With r2SCAN+rVV10, we obtain for the reaction O-SbCl2* + H2O → O-SbCl(OH)* + HCl (co-reactant's ligand exchange; following O-H* + SbCl3 → O-SbCl2* + HCl; the grafted Sb is bonded to one O of the surface) on hydroxylated α-cristobalite SiO2(101) with 4.9 single silanols per nm² (1.63 nm² cell) (remark: this method missed its lab check on barriers; a barrierless path may exist; the products lie above the transition state; the saddle covers only part of the step) an activation barrier from the adsorbed state of 0.72 eV, an apparent activation energy (TS relative to the separated reactants) of -0.06 eV and an overall energy barrier including desorption (largest rise from any state to a later one) of 1.21 eV.
With HSE06-D3(BJ)//r2SCAN+rVV10, we obtain for the reaction SnCl2(g) + H* → SnHCl2* (insertion in a surface bond) at a surface Ge atom on (111) face of germanium capped with hydrogen atoms (1.25 nm² cell) (remark: not checked against measurements) an activation barrier from the adsorbed state of 1.36 eV, an apparent activation energy (TS relative to the separated reactants) of 0.63 eV, an energy barrier of the reverse step of 1.53 eV and an overall energy barrier (largest rise from any state to a later one) of 1.36 eV.
With HSE06-D3(BJ)//r2SCAN+rVV10, we obtain for the etch step (*N)3SiF + CH3F(g) → (*N)2SiF2 + *N(CH3) (CH3F breaking the Si-N back bond) on amorphous Si3N4 with 4.3 F and 4.3 NH per nm² (at the Si that starts bonded to F at 1.58, N at 1.73, N at 1.77 and N at 1.80 Å, whose 1.80 Å bond breaks, 1.16 nm² cell) (remark: r2SCAN+rVV10 missed its lab check on barriers; a lower path may exist; a structure isn't fully relaxed; its edge-sharing tetrahedra may be unusually reactive; one patch of a glass that a learned potential made; one site of one small amorphous model; the surface is metastable, as it has a lower form) an energy barrier from the adsorbed reactants to the transition state of 2.52 eV, an E(TS) − E(separated reactants) of 2.13 eV, an Ea (reverse) of 3.24 eV and an overall energy barrier (largest rise from any state to a later one) of 2.52 eV.
With rev-vdW-DF2//r2SCAN+rVV10, we obtain for the reaction Si-H* + Al(NMe2)3 → Si-Al(NMe2)2* + HNMe2 (ligand exchange on a hydrogen-ended surface) on H-terminated Si(100)-(2×1) with one H per dimer atom (1.18 nm² cell) (remark: not checked against measurements) an Ea (from the adsorbed state) of 0.70 eV, a ΔE‡ relative to separated reactants of 0.04 eV, a ΔE‡_rev (adsorbed products → TS) of 1.42 eV and an overall energy barrier including desorption (largest rise from any state to a subsequent one) of 1.33 eV.